DFT results

crystal & symmetry & case & functional & remark & result \\
\hline
Li3TlTiS4 & P-43m & Al substitutional on Ti (AlTi) & r2SCAN+rVV10 with HSE06 band edges & further charges may be stable & ZPL position for electron capture by a center of charge 0 2.36 eV; relaxation energy for electron capture in charge state 0 0.79 eV; mean energy of the phonons coupled to electron capture by a center of charge 0 34 meV; lower limit of the Huang-Rhys parameter for electron capture at q = 0 23.5; classical nonradiative multiphonon (NMP) barrier for electron capture in charge state 0 0.77 eV; PL band maximum ħω_max for radiative capture of a CBM electron in charge state 0 1.57 eV \\
AgCd2InS4 & I-42m & N substitutional on S (NS) & r2SCAN+rVV10 with HSE06 band edges & - & ZPL position for electron capture by a center of charge 0 1.07 eV; relaxation energy for electron capture in charge state 0 0.22 eV; mean energy of the phonons coupled to electron capture by a center of charge 0 31 meV; lower limit of the Huang-Rhys parameter for electron capture at q = 0 7.0; classical nonradiative multiphonon (NMP) barrier for electron capture in charge state 0 0.84 eV; PL band maximum ħω_max for radiative capture of a CBM electron in charge state 0 0.86 eV \\
YAG (Y3Al5O12) & Ia-3d & Mg substitutional on Y (MgY) & HSE & - & ZPL position for electron capture by a center of charge 0 5.32 eV; relaxation energy for electron capture in charge state 0 1.39 eV; mean energy of the phonons coupled to electron capture by a center of charge 0 66 meV; lower limit of the Huang-Rhys parameter for electron capture at q = 0 21.2; classical nonradiative multiphonon (NMP) barrier for electron capture in charge state 0 2.78 eV; PL band maximum ħω_max for radiative capture of a CBM electron in charge state 0 3.93 eV \\
Ge2SeS & P21/m & S vacancy (VS) & r2SCAN+rVV10 with HSE06 band edges & - & ZPL position for electron capture by a center of charge +2 1.08 eV; relaxation energy for electron capture in charge state +2 0.50 eV; mean energy of the phonons coupled to electron capture by a center of charge +2 10 meV; lower limit of the Huang-Rhys parameter for electron capture at q = +2 51.4; classical nonradiative multiphonon (NMP) barrier for electron capture in charge state +2 0.17 eV; PL band maximum ħω_max for radiative capture of a CBM electron in charge state +2 0.58 eV \\
CsAgCl2 & Cmcm & Ag vacancy & r2SCAN+rVV10 with HSE06 band edges & further charges may be stable & ZPL position for electron capture by a center of charge 0 2.70 eV; relaxation energy for electron capture in charge state 0 0.75 eV; mean energy of the phonons coupled to electron capture by a center of charge 0 25 meV; lower limit of the Huang-Rhys parameter for electron capture at q = 0 30.6; classical nonradiative multiphonon (NMP) barrier for electron capture in charge state 0 1.27 eV; PL band maximum ħω_max for radiative capture of a CBM electron in charge state 0 1.95 eV \\
BiVO4 & Pbcn & Pb on Bi's site & r2SCAN with HSE06 band edges & - & ZPL position for electron capture by a center of charge 0 2.96 eV; relaxation energy for electron capture in charge state 0 0.63 eV; mean energy of the phonons coupled to electron capture by a center of charge 0 63 meV; lower limit of the Huang-Rhys parameter for electron capture at q = 0 10.0; classical nonradiative multiphonon (NMP) barrier for electron capture in charge state 0 2.15 eV; PL band maximum ħω_max for radiative capture of a CBM electron in charge state 0 2.33 eV \\
RbTi2Br9 & P2/c & Al substitutional on Ti (AlTi) & r2SCAN+rVV10 with HSE06 band edges & further charges may be stable & ZPL position for electron capture by a center of charge 0 1.46 eV; relaxation energy for electron capture in charge state 0 0.74 eV; mean energy of the phonons coupled to electron capture by a center of charge 0 21 meV; lower limit of the Huang-Rhys parameter for electron capture at q = 0 34.2; classical nonradiative multiphonon (NMP) barrier for electron capture in charge state 0 0.18 eV; PL band maximum ħω_max for radiative capture of a CBM electron in charge state 0 0.73 eV \\
orthorhombic YF3 & - & Hf substitutional on Y (HfY) & HSE & - & ZPL position for hole capture by a center of charge 0 7.92 eV; reorganisation energy λ for hole capture by a centre of charge 0 1.73 eV; ⟨ħω⟩ (h⁺ capture, initial q = 0) 50 meV; lower-bound estimate of the Huang–Rhys parameter S for hole trapping in charge state 0 34.6; ΔEb (classical, nonradiative hole capture, q = 0) 5.52 eV; photoluminescence peak energy for radiative recombination of a valence-band hole with the defect in charge state 0 6.19 eV \\